Task: estimate the r2SCANh result for C$_4$H$_{20}$Cl$_6$Ir$_2$O$_6$ (space group #2) (biaxially strained by -1.6% in the (001) plane).
Answer: computed band gap 3.39 eV

Task: estimate the GAM result for B$_6$PAs$_3$Sb$_2$ (space group #156).
Answer: computed band gap 0.72 eV

Q: What does PBEsol give for NaBeSb (space group #129)?
A: The computed band gap is 0.58 eV.

Q: What does rVV10 give for Hf$_2$Sn$_2$S$_7$Se (space group #156)?
A: The computed band gap is 0.56 eV.

Task: estimate the LDA result for CoRu (space group #164) (in the unit cell of CoFe).
Answer: computed band gap 0.00 eV

Task: estimate the GW (G0W0@PBEsol) result for a 2D sheet of Ge$_2$Bi$_2$Se$_5$ (biaxial in-plane strain ε = +1%) (remark: doubtful: the cell may not be fully relaxed).
Answer: computed band gap 0.83 eV

Task: estimate the HSE06 result for Sr$_2$Rh$_2$GeSi (space group #99) (biaxially strained by -1% in the (001) plane).
Answer: computed band gap 0.00 eV

Q: What does r2SCAN give for TiMo$_3$SSe$_7$ (space group #6)?
A: The computed band gap is 0.00 eV.